* Al2GaN3 [No. 156], +1.5% (10-10) biaxial strain: PBEsol strain energy 5.880 meV atom⁻¹, average in-plane stress (tensile positive) 5.847 GPa
* ordered Sn0.5Si0.5O2 [No. 109]: MACE-MPA-0 (machine-learned potential) (remark: without LO-TO splitting) highest Γ-point phonon frequency 841 cm-1